First-principles data

r²SCAN predicts that Cl at the F position (site 3 of 3) in monoclinic CaVF₅ (C2/c, no. 15) (1 in 20) has a total spin moment per cell of 8 Bohr magnetons and a largest atomic spin magnetic moment of 1.628 Bohr magnetons.